Computed values

Calculations on a (001)-oriented NaCl-type InP surface (8.2 Å thick film) with PET-OMat-S (machine-learned potential) yield a surface energy γ of 0.34 J/m^2. Experimentally, InP (F-43m) has a surface energy of 0.86 J/m² ((110) face, fracture surface energy).

Calculations on a (001)-oriented bcc Fe surface (Im$\bar{3}$m) (21.2 Å thick film) with PBE yield a magnetization M of 2.35 μB/atom.

With PBE, we obtain for a (100)-oriented CsO$_{3}$Cl surface (Pmn2$_{1}$) (13.1 Å thick film) a calculated E$_{g}$ of 5.22 eV.

Calculations on a (010)-oriented Sn$_{2}$PbSi surface (P2$_{1}$/m) (6.7 Å thick film) with PBEsol yield a DOS within ~0.2 eV of E$_{F}$ of 0.353 states/eV per atom.